Simulation summary

When the Ca-Y-Mg compound Ca2YMg3 (No. 123) is calculated with r2SCAN meta-GGA, the electron-phonon resistivity at 300 K is 21 μΩ·cm.
We ran DFT-LDA on Al2Ga2P2BiSb (No. 25) and found that its density of electronic states g(E) within roughly 0.2 eV on either side of the Fermi level is 0.029 states/eV per atom, its G_VRH is 37.99 GPa, its Hill-averaged Young's modulus is 95.69 GPa, its VRH Poisson's ratio is 0.260, its polycrystalline longitudinal sound velocity is 4.826 km/s and its transverse wave speed c_T in a polycrystalline solid is 2.750 km/s.
When MnSnN2 (I-42d) (on the lattice of ZnSnN2) is calculated with HSE06 hybrid DFT, the magnetic moment is 1.2 μB/atom.
We ran HSE06 hybrid DFT on NdCu2Ge2 (I4/mmm) and found that its magnetic moment is 0.6 μB/atom.
We ran HSE06 hybrid DFT on ordered In0.5Ga0.5VO4 (No. 12) (remark: doubtful) and found that its directional harmonic mean hole mass ⟨1/m_h*⟩⁻¹ is 1.859 m0.
When RhCu5 (Cmmm) is calculated with OFR2, the enthalpy of formation is 0.0 eV atom⁻¹.
We ran r2SCAN meta-GGA on ScSi (Pnma) and found that its density of electronic states g(E) within roughly 0.2 eV on either side of the Fermi level is 0.456 states/eV per atom, its G_VRH is 79.69 GPa, its Hill-averaged Young's modulus is 191.4 GPa, its VRH Poisson's ratio is 0.201, its polycrystalline longitudinal sound velocity is 7.976 km/s and its transverse wave speed c_T in a polycrystalline solid is 4.878 km/s.
We ran HSE06 hybrid DFT on FrLuO2 (francium lutetium oxide) (No. 194) and found that its theoretical lowest direct bandgap is 4.234 eV.
We ran HSE06 hybrid DFT on LaCoAs (lanthanum cobalt arsenide) (No. 109) and found that its lowest zone-centre optic mode frequency (negative when imaginary) is 88.12 cm⁻¹.
When the Pt-Al compound PtAl5 (No. 164) is calculated with PET-OMat-S (machine-learned potential), the G_VRH is 20.23 GPa, the Hill-averaged Young's modulus is 56.52 GPa, the C11 is 102.7 GPa, the C12 is 73.49 GPa, the C13 is 83.89 GPa and the C33 is 166.9 GPa.
When La2Pd2SiAs (No. 187) is calculated with PET-OMAD-S (machine-learned potential), the lowest zone-centre optic mode frequency (negative when imaginary) is -37.11 cm⁻¹.
When ordered BiOBr0.5I0.5 (No. 99) is calculated with r²SCAN+D3(BJ), the directional harmonic mean hole mass ⟨1/m_h*⟩⁻¹ is 0.690 m0.
We ran r²SCAN+SOC on ordered CaHf0.5Zr1.5Ir2 (No. 21) and found that its atomic volume is 22 A^3/atom.
When the Au-Hg compound Au3Hg2 (No. 139) is calculated with mBEEF (remark: doubtful: it includes the strain energy of another functional's geometry), the enthalpy of formation is 0.1 eV atom⁻¹.
We ran PET-OMat-S (machine-learned potential) on the Pt-Co-Al compound Pt2CoAl3 (No. 123) and found that its G_VRH is 47.35 GPa, its Hill-averaged Young's modulus is 130.6 GPa, its C11 is 205.5 GPa, its C12 is 160.6 GPa, its C13 is 167.3 GPa and its C33 is 217.3 GPa.
We ran SOGGA on LaCo2BGe (No. 107) and found that its atomic volume is 15 A^3/atom.